First-principles data

The nearest metal to an H on metal at an O vacancy holding one H (charge -1; with two electrons trapped on metals) in underdense amorphous InGaZnO<sub>4</sub> of density 4.75 g/cm³ was studied in LAK on r2SCAN geometries (remark: such values missed their lab check; a learned potential made the glass; some sites may ionize in a larger cell; most sites are probably less stable than at charge +1), where its size of the quadrupole coupling C_Q of ⁶⁷Zn (mean over 4 sites where that is Zn) equals 34.9 MHz, its size of the quadrupole coupling C_Q of ⁶⁷Zn (lowest of 4 sites where that is Zn) equals 22.0 MHz, its size of the quadrupole coupling C_Q of ⁶⁷Zn (highest of 4 sites where that is Zn) equals 52.0 MHz and its scatter (1σ) of the size of the quadrupole coupling C_Q of ⁶⁷Zn (over 4 sites where that is Zn) equals 12.9 MHz.
Within LDA, TiO<sub>2</sub> (rutile) ((111) film at -3% biaxial strain, space group Cm, the ideal rutile cell's axes a ≤ b) (remark: not checked against measurements; functionals disagree on how polar it is; undoped rutile TiO2 comes out much too soft) is found to have a mean polar displacement of Ti along a of 0.013 Å, a mean polar displacement of Ti along b of 0.013 Å and a mean polar displacement of Ti along c of 0.009 Å.
interstitial hydrogen near the interfaces of a HfO<sub>2</sub>/SiO<sub>2</sub> bilayer dielectric on Si(001) (6.5 Å into Si, measured from interface 1, the upper (001) Si face in contact with SiO<sub>2</sub>, 2 Si bonds (q = +1), 1 Si bonds (q = -1)) was studied in HISS (remark: one site in one model; its depth differs with its charge; the same calculation in HSE06 missed its lab check), where its effective correlation energy U (charge 0) equals -0.19 eV.
Within HSE06 ΔSCF, a Ga atom (bonded to 3 As at 2.43 to 2.46 Å; 1.1 Å into the In0.5Ga0.5As from the interface) in a stack of (110) In<sub>0.5</sub>Ga<sub>0.5</sub>As capped with Al<sub>2</sub>O<sub>3</sub> (remark: atoms' shifts narrowly missed their lab check; one small model of the interface; the alloy is an ordered stand-in) is found to have a core-level Ga 2p binding-energy shift (relative to the mean line inside the In0.5Ga0.5As) of 0.35 eV.
Within ωB97X-D3(BJ), gaseous Hf(NMe2)2(OH) (name: bis(dimethylamido)(hydroxo)hafnium) is found to have a Hirshfeld charge on the Hf atom of 0.56 e, a Hirshfeld charge on each dimethylamido ligand of -0.16 e, a Hirshfeld charge on the hydroxo ligand of -0.23 e, a Hirshfeld spin population on the Hf atom of 0.94, a Hirshfeld spin population on each dimethylamido ligand of 0.02 and a Hirshfeld spin population on the hydroxo ligand of 0.02.
the gas-phase reaction Ta(NtBu)(OtBu)3 → Ta(NtBu)(OH)(OtBu)2 + Me2C=CH2 was studied in ωB97M(2)//PBE0-D3(BJ) (remark: not checked against measurements), where its activation enthalpy at 298 K (one step) equals 241.5 kJ/mol.
Within optB88-vdW//r2SCAN+rVV10, the reaction MoF6 → MoF5* + F* (with one of the surface's O pulled off it and onto the Mo in the product's settled form) on amorphous Ta2O5 with 4.7 OH per nm² (1.27 nm² cell) (remark: r2SCAN+rVV10 missed its lab check on barriers; includes a surface proton's move; one patch of a glass that a learned potential made; the slab has a lower form) is found to have an activation barrier (from the adsorbed state) of 0.53 eV.
A surface Ru atom (bonded to 6 Al and 4 Ru, and to Cl of the adsorbate; 0.1 Å above the adsorbate-free surface's top heavy atom; one of 4 alike) beside intact adsorbed ZrCl4 on bare RuAl(110) surface (1.00 nm⁻² coverage) was studied in r2SCAN on r2SCAN+rVV10 geometries, where its Bader charge of Ru (ground state) equals -1.52 e, its Bader charge of Ru (with the core hole, counting its charge) equals -1.39 e and its range of the initial-state Ru 3d5/2 shifts over the like atoms (highest less lowest) equals 0.14 eV.
one N atom replacing one O atom in amorphous In-Ga-Zn oxide (In:Ga:Zn atomic ratio 2:1:2) was studied in HISS (remark: a learned potential made the glass; not checked against measurements, and a related check on crystals missed; a single hole may be bound too weakly), where its standard deviation over sites of the transition level (+1/0) equals 0.51 eV, its standard deviation over sites of the transition level (0/-1) equals 0.43 eV, its standard deviation over sites of the transition level above valence band (+1/0) equals 0.52 eV and its standard deviation over sites of the transition level above valence band (0/-1) equals 0.45 eV.
Within HSE06, palladium on the gallium site (Pd<sub>Ga</sub>) in monoclinic Ga<sub>2</sub>O<sub>3</sub> (energetically preferred configuration in each charge state) (remark: the supercell may bias an open shell's anisotropy; not checked against measurements) is found to have a lowest principal value of the elastic dipole (positive if it expands the crystal) (charge 0) of 2.9 eV, a middle principal value of the elastic dipole (positive if it expands the crystal) (charge 0) of 3.8 eV and a highest principal value of the elastic dipole (positive if it expands the crystal) (charge 0) of 8.8 eV.
Within r2SCAN-D4//ωB97X-D3(BJ), the reaction RhCl4(g) → RhCl3(g) + Cl(g) (remark: not checked against measurements; a ground state's spin is unsure) is found to have a bond dissociation energy at 0 K of 2.39 eV.
The reaction Ru(chd)(CO)3 → Ru(chd)(CO)2* + CO (Ru(chd)(CO)3 = tricarbonyl(1,3-cyclohexadiene)ruthenium) on methylated amorphous SiO2 (a model of SiOCH), with 2.8 Si-CH3 and 1.4 OH per nm² (1.45 nm² cell) was studied in HSE06-D3(BJ)//r2SCAN+rVV10 (remark: not checked against measurements; one patch of a glass that a learned potential made; the slab may have a lower form), where its reaction energy (from the separated reactants to the adsorbed products) equals 0.54 eV, its reaction energy (from the separated reactants to the separated products) equals 0.91 eV and its desorption energy of the gaseous product equals 0.37 eV.